When C7H7BO3 in Cc is calculated with r²SCAN+rVV10, the minimum H–O interatomic distance is 0.98 angstrom, the minimum C–H interatomic distance is 1.08 angstrom, the minimum C–O interatomic distance is 1.23 angstrom, the minimum B–O interatomic distance is 1.36 angstrom and the C–C nearest-neighbor distance is 1.38 angstrom.